DFT-PBEsol gives ordered SmMg₁.₅Hg₀.₅ (No. 166) a f-electron excitation energy to the unoccupied bands in the Hubbard-I approximation of 5.4 eV.
DFT-PBEsol gives Ba3Tm2S6 (R-3c) a f-electron excitation energy to the unoccupied bands in the Hubbard-I approximation of 5.6 eV.